DFT results

At the r2SCAN meta-GGA level, Ge at an interstitial site near the interface between HfO2/SiO2 and strained Si0.75Ge0.25(001) (in-plane lattice parameter of Si) (0.3 Å into the Si0.75Ge0.25 from interface 4, the lower (001) face of Si0.75Ge0.25 against SiO2, bonded to 3 Ge + 2 Si at charge +2, bonded to 1 Ge + 1 H + 1 Si at charge -1) (remark: one site in one model; shallow levels aren't counted; the defect moves or rebonds away from this site) shows a thermodynamically stable charge state for all Fermi levels in the Si0.75Ge0.25 gap of 0.00 e.
At the HSE06 hybrid DFT level, a Si dangling bond (backed by two Si and one Ge, a centre of the Pb family) with added CH3 near the interface of SiO2 on fully strained Si0.75Ge0.25(001) (a∥ = a_Si) (0.9 Å into the Si0.75Ge0.25 from interface 1) (remark: one site in one model; shallow levels aren't counted; a lower structure may be missing; its depth differs with its charge) shows a thermodynamically stable charge state for all Fermi levels in the Si0.75Ge0.25 gap of 0.00 e.
According to r2SCAN meta-GGA, Sn on Si's site near the interface of pseudomorphic Si0.75Ge0.25 on Si(001) (2.1 Å into the Si0.75Ge0.25 from interface 1, at a site bonded to 4 Si) (remark: one site in one model; shallow levels aren't counted) has a thermodynamically stable charge state for all Fermi levels in the Si0.75Ge0.25 gap of 0.00 e.